DFT results

r²SCAN+U predicts that tetragonal RbCo2F7 (I4_1/amd) has a magnetization M of 0.00 μB per atom. DFT-r2SCAN gives orthorhombic Co5Al4Si2 (Immm) an average volume per atom of 11.6 Å3/atom. r²SCAN+rVV10 predicts that orthorhombic MnNi2P2 (Fmmm) has an average volume per atom of 12.6 Å3/atom. r²SCAN+rVV10 predicts that Sr2BiH (P4/mmm) has a formation energy of -0.90 eV/atom. PBE+U gives rhombohedral CsMnVO4 (R-3m) a magnetization M of 0.00 μB per atom. DFT-r2SCAN predicts that tetragonal Er2Re3Si3 (I4/m) has an average volume per atom of 16.4 Å3/atom. DFT-PBE predicts that Mn2Rh4AlSi (P4/mmm) has an average volume per atom of 13.6 Å3/atom. r²SCAN+rVV10 gives tetragonal NbSeBr (P-4m2) a magnetization M of 0.00 μB per atom.